First-principles data

At the r2SCAN level, Ru_Al (next to 8 Al and 3 Mn) in rhombohedral Mn₅Al₈ (1 in 16) shows a lattice constant a of 12.79 Å, a lattice constant c of 7.986 Å, a mean distance from the doped site to its 11 nearest neighbours of 2.718 Å and a change in volume per atom of 1.284 %.